How well do first-principles methods describe YRbO2 (R-3m)?

Lattice constant c
- calculated, HSE06: 21.93 Å
- calculated, PBEsol: 19.34 Å
- measured: 19.5 Å (α-NaFeO2 type)

Lattice constant a
- calculated, HSE06: 3.507 Å
- calculated, PBEsol: 3.462 Å
- measured: 3.48 Å (α-NaFeO2 type)